{"compound": "Ru(0001), with a quarter layer of O in hcp hollows (2×2)", "system": "I atom (bonded to Hf) of intact adsorbed HfI4, coverage 0.99 per nm²", "method": "PBEsol ΔSCF on r2SCAN+rVV10 geometries", "remark": "not checked against measurements; partly dissociated, with a bond stretched by over 18%; a bond of the surface opens", "ΔE_B(I 3d5/2) relative to Hf-bonded I in HfI4 gas with the surface's pre-adsorption work function added [eV]": -1.78}